We ran rMS-RPBEl on AgSc4Zr (space group P4/mmm) and found that its formation energy per atom is -0.08 eV atom⁻¹.
We ran HSE06 on Ti3Mn (space group Immm) (remark: without LO-TO splitting) and found that its ω_max(Γ) is 299 1/cm.
We ran PET-OMAD-S (machine-learned potential) on TaZrN (space group P4/nmm) and found that its mean atomic volume is 14.5 Å^3/atom.
We ran revTPSS on CaGeP2O8 (space group C2/m) (remark: doubtful: it includes the strain energy of another functional's geometry) and found that its formation energy per atom is -2.30 eV atom⁻¹.
When GeSi5 (space group I-4m2) (uniaxial strain ∥ [110]: -3%) is calculated with HSE12s, the theoretical energy gap is 0.63 eV.
When In5As4Sb (space group I-4) (+3.6% shear, axes [001] and [110]) is calculated with r2SCAN+SOC, the energy relative to the unstrained structure is 4.228 meV/atom and the shear stress component is 1.280 GPa.
We ran r2SCAN+D3(BJ)-ATM on Ba3In4O9 (space group R3) and found that its ε_∞ (isotropic average) is 4.301, its directionally averaged long-wavelength refractive index is 2.074 and its optical birefringence (extraordinary minus ordinary) is 0.042.
When InGa2AlP4 (space group R3m) is calculated with GFN1-xTB (tight binding), the mean atomic volume is 22.9 Å^3/atom.
We ran PET-OMat-S (machine-learned potential) on CaFeCoSi2 (space group I-4m2) and found that its highest Γ-point phonon frequency of the simulation cell is 406.9 1/cm and its mixing energy relative to CaFe2Si2 and CaCo2Si2 in the I4/mmm structure is -11.68 meV/atom.
We ran AM05 on LaAlS2 (space group Pmn21) and found that its mean atomic volume is 20.7 Å^3/atom.
We ran SCAN on CaCdGa3 (space group F222) and found that its theoretical energy gap is 0.00 eV.
When In2GaBP4 (space group Pmm2) is calculated with r2SCAN, the theoretical energy gap is 0.74 eV.